Computed values

Cd-substituted AlSb (F-43m, Al-site dopant fraction 6.25%, dopant concentration 1.1×10²¹ cm⁻³), neutral dopants in a periodic supercell, lattice constants fixed at the undoped r2SCAN+rVV10 values, without SOC | DFT (r2SCAN) (remark: not checked against measurements) | dopant scattering potential for holes (rms matrix element times cell volume, between states 0.72 Å⁻¹ apart and 0.22 eV from the band edge) 120 eV Å³
hexagonal BN, complex formed by H at an interstitial site and B-site Mg, at the measured lattice, charge 0, atom: Mg with 4 N at 1.91 to 2.16 Å and 1 H at 2.00 Å, part of the defect | PBEsol ΔSCF on r2SCAN geometries (remark: such values missed their lab check, which had only other elements; the frozen core may make Mg's shifts 10 to 20% too large) | core-level Mg 2p binding-energy shift (relative to Mg on B's site at charge -1) 2.36 eV